DFT results

crystal & system & theory & remark & harmonic vibrational frequency (intensity-weighted average) [cm⁻¹] \\
\hline
amorphous SiO$_2$ surface model (OH coverage = 4.1 nm⁻²) & band of the antisymmetric deformation of CH3 bonded to N (mixed with the antisymmetric deformation of CH3 bonded to C; scissor of CH2 bonded to C and N; 4 modes per cell) at the reacting site before the step (O)2Hf(NEtMe)2* + H2O → (O)2Hf(NEtMe)(OH)* + HNEtMe (earlier: Hf(NEtMe)4 binds at O-H and loses NEtMe as HNEtMe, then the grafted group loses NEtMe as HNEtMe to another O-H), lateral cell size 1.5 nm² & rev-vdW-DF2 & such values missed their lab check in r2SCAN+rVV10; one small patch, and a learned potential made the glass & 1434 \\